Relaxed structures from a DFT study of an adlayer of atomic H on Al-terminated Ni2Al3(10-11)

They can include metastable forms and reference structures, such as a clean host or a free molecule. Learned potentials proposed many of the starting structures, and made any amorphous part.

A slab (Al60H29Ni30), relaxed in rev-vdW-DF2 with the first 50 atoms held:
119
Lattice="11.7163 0 0 -5.5533 10.3166 0 0 0 22.5" pbc="T T F"
Al 5.361 1.13 6
Al 1.908 3.193 6
Al -1.546 5.256 6
Al 6.716 7.32 6
Al 3.262 9.383 6
Al 2.685 0.572 6.107
Al 8.154 1.882 6.054
Al -0.769 2.635 6.107
Al 4.7 3.946 6.054
Al 7.493 4.698 6.107
Al 1.246 6.009 6.054
Al 4.039 6.762 6.107
Al -2.208 8.072 6.054
Al 0.585 8.825 6.107
Al 6.055 10.136 6.054
Ni 9.837 0.777 7.418
Ni 6.383 2.841 7.418
Ni 2.929 4.904 7.418
Ni -0.524 6.967 7.418
Ni -3.978 9.031 7.418
Ni 7.162 0.221 7.528
Ni 3.708 2.284 7.528
Ni 0.254 4.348 7.528
Ni -3.2 6.411 7.528
Ni 5.063 8.474 7.528
Al 2.598 0.427 8.839
Al -0.856 2.49 8.839
Al 7.407 4.553 8.839
Al 3.953 6.617 8.839
Al 0.499 8.68 8.839
Al 5.391 1.179 8.892
Al 8.184 1.932 8.946
Al 1.937 3.243 8.892
Al 4.73 3.995 8.946
Al -1.517 5.306 8.892
Al 1.276 6.059 8.946
Al 6.746 7.369 8.892
Al -2.178 8.122 8.946
Al 3.292 9.433 8.892
Al 6.085 10.185 8.946
Ni 7.074 0.074 10.257
Ni 3.62 2.138 10.257
Ni 0.166 4.201 10.257
Ni -3.287 6.264 10.257
Ni 4.975 8.328 10.257
Ni 0.945 1.582 10.366
Ni 9.207 3.645 10.366
Ni 5.753 5.708 10.366
Ni 2.299 7.771 10.366
Ni -1.155 9.835 10.366
Al -2.25 7.96 11.627
Al 2.597 0.457 11.706
Al 8.07 1.737 11.699
Al -0.891 2.44 11.671
Al 4.62 3.87 11.715
Al 7.407 4.521 11.658
Al 1.199 5.915 11.693
Al 6.813 7.458 11.661
Al 0.494 8.661 11.656
Al 3.344 9.495 11.723
Al 6.01 10.049 11.715
Al 5.407 1.222 11.812
Al 1.991 3.337 11.76
Al -1.494 5.303 11.827
Al 3.976 6.703 11.779
Ni 5.745 5.572 12.923
Ni 0.843 1.484 13.15
Ni 9.02 3.414 13.066
Ni 2.179 7.695 13.129
Ni -1.297 9.587 13.112
Ni 9.929 0.853 13.243
Ni -0.459 7.035 13.158
Ni 6.446 2.944 13.32
Ni 3.023 5.117 13.315
Ni -3.927 9.191 13.267
H -1.52 4.249 13.536
H 5.418 0.062 13.735
H 0.586 2.908 13.714
H 5.251 2.168 13.835
H -1.293 6.191 14.152
Al 6.509 7.371 14.192
Al 3.092 9.508 14.364
Al 2.89 0.597 14.5
Al 7.615 4.84 14.489
Al -2.254 7.802 14.534
Al 0.454 8.793 14.548
H 10.134 0.198 14.644
Al 2.205 3.338 14.588
H 3.487 2.167 14.677
Al 1.235 6.064 14.693
Al 8.122 1.917 14.752
Al -1.072 2.631 14.82
H 8.023 6.615 14.803
H -4.186 8.848 14.759
Al 4.952 4.681 14.904
H 7.474 0.26 15.076
Al 3.647 7.013 15.1
Al 0.384 0.358 15.296
H 5.34 7.734 15.3
Al 5.601 2.128 15.637
H -0.658 4.039 15.618
H 8.957 4.957 15.673
H 3.526 8.694 15.8
H 6.568 4.906 15.863
H 2.107 0.494 15.994
H -0.224 1.775 16.047
H 9.263 2.3 15.964
H 2.263 6.683 16.04
H 4.803 0.839 16.124
H 1.71 3.234 16.113
H 4.452 5.863 16.103
H 0.282 5.984 16.122
H 0.444 8.834 16.149
H 4.756 3.493 16.163
H -1.968 7.271 16.15
H 7.103 2.18 16.351
Al -1.332 5.519 16.413
H 5.993 9.631 16.362
H -1.404 5.269 17.978

A slab (Al60H29Ni30), relaxed in rev-vdW-DF2 with the first 50 atoms held:
119
Lattice="11.7163 0 0 -5.5533 10.3166 0 0 0 22.5" pbc="T T F"
Al 5.361 1.13 6
Al 1.908 3.193 6
Al -1.546 5.256 6
Al 6.716 7.32 6
Al 3.262 9.383 6
Al 2.685 0.572 6.107
Al 8.154 1.882 6.054
Al -0.769 2.635 6.107
Al 4.7 3.946 6.054
Al 7.493 4.698 6.107
Al 1.246 6.009 6.054
Al 4.039 6.762 6.107
Al -2.208 8.072 6.054
Al 0.585 8.825 6.107
Al 6.055 10.136 6.054
Ni 9.837 0.777 7.418
Ni 6.383 2.841 7.418
Ni 2.929 4.904 7.418
Ni -0.524 6.967 7.418
Ni -3.978 9.031 7.418
Ni 7.162 0.221 7.528
Ni 3.708 2.284 7.528
Ni 0.254 4.348 7.528
Ni -3.2 6.411 7.528
Ni 5.063 8.474 7.528
Al 2.598 0.427 8.839
Al -0.856 2.49 8.839
Al 7.407 4.553 8.839
Al 3.953 6.617 8.839
Al 0.499 8.68 8.839
Al 5.391 1.179 8.892
Al 8.184 1.932 8.946
Al 1.937 3.243 8.892
Al 4.73 3.995 8.946
Al -1.517 5.306 8.892
Al 1.276 6.059 8.946
Al 6.746 7.369 8.892
Al -2.178 8.122 8.946
Al 3.292 9.433 8.892
Al 6.085 10.185 8.946
Ni 7.074 0.074 10.257
Ni 3.62 2.138 10.257
Ni 0.166 4.201 10.257
Ni -3.287 6.264 10.257
Ni 4.975 8.328 10.257
Ni 0.945 1.582 10.366
Ni 9.207 3.645 10.366
Ni 5.753 5.708 10.366
Ni 2.299 7.771 10.366
Ni -1.155 9.835 10.366
Al 1.17 5.886 11.625
Al -2.234 7.961 11.627
Al 2.622 0.464 11.716
Al 8.075 1.797 11.708
Al -0.886 2.442 11.701
Al 1.979 3.308 11.719
Al 4.622 3.878 11.733
Al 3.922 6.637 11.699
Al 6.836 7.453 11.68
Al 0.547 8.743 11.656
Al 3.33 9.48 11.694
Al 6.002 10.004 11.697
Al 5.417 1.278 11.823
Al 7.458 4.62 11.77
Al -1.479 5.34 11.79
Ni -0.439 7.108 12.993
Ni 0.805 1.375 13.075
Ni 5.639 5.661 13.066
Ni 2.126 7.549 13.058
Ni -1.232 9.628 13.061
Ni 9.864 0.767 13.247
Ni 9.13 3.382 13.219
Ni 2.914 5.028 13.233
Ni -3.842 9.139 13.216
Ni 6.434 3.08 13.303
H -1.384 4.306 13.53
H 0.315 2.629 13.764
H 4.982 6.89 13.75
H 5.349 0.029 13.98
H 3.501 2.02 13.992
Al 3.107 9.219 14.285
Al 1.929 3.252 14.417
Al 0.741 5.741 14.447
H -2.925 6.144 14.392
Al 6.515 7.571 14.373
Al -2.144 7.741 14.511
Al 0.457 8.641 14.548
Al 7.727 1.584 14.559
H 9.871 0.116 14.679
Al 2.564 0.63 14.706
H -3.746 8.691 14.695
H 6.514 3.09 14.831
Al 0.061 0.001 14.883
Al 4.95 1.686 14.865
Al 4.539 4.466 14.918
Al 7.104 4.982 14.858
H 1.864 10.195 14.883
H 0.516 4.15 15.047
Al 3.008 6.703 15.129
Al 10.166 2.165 15.196
Al -2.039 4.801 15.198
H 5.658 8.74 15.371
H 7.005 6.675 15.684
H 3.808 0.667 15.84
H 6.221 1.147 15.784
H 2.093 2.339 15.778
H -0.879 5.74 15.808
H 3.452 8.371 15.771
H 4.417 3.043 15.857
H 1.378 0.087 15.983
H 8.615 1.802 16.023
H 5.849 4.767 16.033
H 1.536 6.283 15.951
H -0.566 1.167 16.14
H 8.225 4.676 16.132
H 4.073 5.938 16.129
H -2.144 7.887 16.112
H 0.549 8.778 16.138
H -1.389 3.489 16.205
